Q: What does SevenNet-l3i5 (machine-learned potential) give for ordered Cs$_{0.5}$Rb$_{0.5}$LiTe (P4mm)?
A: The lowest optical-branch frequency at the BZ center (negative for an imaginary mode) is 43.51 1/cm.

Q: What does r2SCAN give for AgCuPS$_{4}$ (I$\bar{4}$) ((001) in-plane biaxial strain of -3%)?
A: The lowest optical-branch frequency at the BZ center (negative for an imaginary mode) is 50.00 1/cm.

Task: estimate the PET-OMAD-S (machine-learned potential) result for MgCd$_{3}$Hg$_{2}$S$_{6}$ (P3m1).
Answer: lowest optical-branch frequency at the BZ center (negative for an imaginary mode) 20.10 1/cm

Task: estimate the PBEsol result for Ca2Ta2O7 (Fd-3m) (-4.5% uniaxial strain along [111], other dimensions held).
Answer: lowest optical-branch frequency at the BZ center (negative for an imaginary mode) 38.19 1/cm, orientationally averaged electronic relative permittivity ε$_{r}$,∞ 4.976, zero-frequency electronic refractive index (directional average) 2.231 and birefringence Δn (n$_{e}$ − n$_{o}$) -0.024

Q: What does PBEsol give for Ca$_{2}$Ir$_{3}$As (R$\bar{3}$m)?
A: The lowest optical-branch frequency at the BZ center (negative for an imaginary mode) is 35.57 1/cm.

Task: estimate the PBEsol result for Ba$_{2}$SbBr (R$\bar{3}$m).
Answer: lowest optical-branch frequency at the BZ center (negative for an imaginary mode) 63.56 1/cm

Task: estimate the PET-OMat-S+D3(BJ) (machine-learned potential) result for ScAs3Se6 (R3m) (on the lattice of ScSb3Se6).
Answer: lowest optical-branch frequency at the BZ center (negative for an imaginary mode) -49.21 1/cm

Task: estimate the r2SCAN result for GeSiC (P3m1) (-3% strain along the [0001] axis, no transverse cell relaxation).
Answer: lowest optical-branch frequency at the BZ center (negative for an imaginary mode) 86.84 1/cm

Q: What does optPBE-vdW give for Ca2MgNBi (P4/mmm)?
A: The lowest optical-branch frequency at the BZ center (negative for an imaginary mode) is 80.12 1/cm.

Task: estimate the r2SCAN result for ScPt$_{2}$Zn$_{3}$ (P6/mmm) ((0001) in-plane biaxial strain of -0.5%).
Answer: lowest optical-branch frequency at the BZ center (negative for an imaginary mode) 42.79 1/cm

Q: What does PET-OMAD-S (machine-learned potential) give for ordered LaGaTe$_{0.5}$Se$_{1.5}$ (Pm)?
A: The lowest optical-branch frequency at the BZ center (negative for an imaginary mode) is 37.42 1/cm.

Task: estimate the HSE06 result for Gd3KNa2S6 (C2/m).
Answer: lowest optical-branch frequency at the BZ center (negative for an imaginary mode) 75.96 1/cm

Q: What does PBEsol give for ordered In$_{0.5}$Al$_{0.5}$Sb (P3m1) ((0001) in-plane biaxial strain of -2.25%)?
A: The lowest optical-branch frequency at the BZ center (negative for an imaginary mode) is 32.59 1/cm, the directionally averaged lattice thermal conductivity κ$_{L}$ at 300 K is 9.596 W m-1 K-1, the κ$_{L}$ (⊥ c, 300 K) is 9.970 W m-1 K-1, the κ$_{ph}$ ∥ c at 300 K is 8.849 W m-1 K-1 and the orientation-averaged phonon thermal conductivity at 300 K for isotopically pure material is 9.652 W m-1 K-1.

Q: What does r2SCAN give for Ga$_{2}$B$_{2}$P$_{3}$Sb (R3m)?
A: The lowest optical-branch frequency at the BZ center (negative for an imaginary mode) is 72.22 1/cm.

Q: What does r2SCAN give for ordered Cd$_{0.5}$Mg$_{0.5}$Se$_{0.25}$Te$_{0.75}$ (R3m)?
A: The lowest optical-branch frequency at the BZ center (negative for an imaginary mode) is 25.46 1/cm, the orientationally averaged electronic relative permittivity ε$_{r}$,∞ is 5.924 and the zero-frequency electronic refractive index (directional average) is 2.434.

Q: What does HSE06 give for NaBiSe$_{2}$ (R$\bar{3}$m)?
A: The lowest optical-branch frequency at the BZ center (negative for an imaginary mode) is 62.29 1/cm.

Q: What does LDA give for Lu$_{2}$SbTe (P4/mmm)?
A: The lowest optical-branch frequency at the BZ center (negative for an imaginary mode) is 35.92 1/cm.

Task: estimate the MACE-MPA-0 (machine-learned potential) result for ordered Mg$_{0.25}$Hg$_{0.75}$O (I4/mmm).
Answer: lowest optical-branch frequency at the BZ center (negative for an imaginary mode) 43.89 1/cm

Q: What does SevenNet-0 (machine-learned potential) give for CaCu2SiSe4 (I-42m) (on the lattice of CaCu2SiS4)?
A: The lowest optical-branch frequency at the BZ center (negative for an imaginary mode) is -50.83 1/cm.

Task: estimate the rev-vdW-DF2 result for rutile SnO$_{2}$.
Answer: lowest optical-branch frequency at the BZ center (negative for an imaginary mode) 96.05 1/cm

Task: estimate the HSE06+D3 result for OsO$_{4}$ (I$\bar{4}$2m).
Answer: lowest optical-branch frequency at the BZ center (negative for an imaginary mode) 81.83 1/cm

Task: estimate the PBEsol result for CaAl$_{2}$As$_{2}$ (R$\bar{3}$m).
Answer: lowest optical-branch frequency at the BZ center (negative for an imaginary mode) 88.04 1/cm

Q: What does HSE06 give for WFe$_{3}$Si$_{2}$ (P4/mmm) ([100] axis strained uniaxially by +1.5%)?
A: The lowest optical-branch frequency at the BZ center (negative for an imaginary mode) is 128.8 1/cm.

Q: What does PET-OMAD-S (machine-learned potential) give for Hf$_{2}$NbCN$_{2}$ (I4/mmm)?
A: The lowest optical-branch frequency at the BZ center (negative for an imaginary mode) is 125.4 1/cm.

Task: estimate the rVV10 result for N$_{2}$SeS$_{2}$O$_{2}$ (C2/c) (external pressure of 1 GPa).
Answer: lowest optical-branch frequency at the BZ center (negative for an imaginary mode) 45.30 1/cm

Q: What does PET-OMat-S (machine-learned potential) give for α-Co (P6$_{3}$/mmc) ([1$\bar{1}$00] axis strained uniaxially by -2%)?
A: The lowest optical-branch frequency at the BZ center (negative for an imaginary mode) is 152.0 1/cm.

Q: What does PBEsol give for BeCd4SeTe4 (R3m)?
A: The lowest optical-branch frequency at the BZ center (negative for an imaginary mode) is 21.99 1/cm.

Task: estimate the PBEsol result for Hf$_{2}$VCN$_{2}$ (Imm2) (remark: not the ground state; doubtful).
Answer: lowest optical-branch frequency at the BZ center (negative for an imaginary mode) 142.1 1/cm

Task: estimate the GFN1-xTB (tight binding) result for hexagonal-diamond Ge (P6$_{3}$/mmc) ((11$\bar{2}$0) in-plane biaxial strain of +2.4%).
Answer: lowest optical-branch frequency at the BZ center (negative for an imaginary mode) 52.42 1/cm

Q: What does MACE-MPA-0+D3(BJ) (machine-learned potential) give for Zn2HfO4 (C2/m)?
A: The lowest optical-branch frequency at the BZ center (negative for an imaginary mode) is 85.32 1/cm.

Task: estimate the r2SCAN result for BaSr2Te3 (P-3m1).
Answer: lowest optical-branch frequency at the BZ center (negative for an imaginary mode) 59.09 1/cm, directionally averaged lattice thermal conductivity κ$_{L}$ at 300 K 5.897 W m-1 K-1, κ$_{L}$ (⊥ c, 300 K) 5.822 W m-1 K-1, κ$_{ph}$ ∥ c at 300 K 6.047 W m-1 K-1 and orientation-averaged phonon thermal conductivity at 300 K for isotopically pure material 6.081 W m-1 K-1

Task: estimate the PBEsol result for NbNi (P2$_{1}$/m).
Answer: lowest optical-branch frequency at the BZ center (negative for an imaginary mode) 98.65 1/cm, electron-phonon coupling constant λ 0.651 and mean free path l$_{e}$ of conduction electrons at 300 K 2.835 nm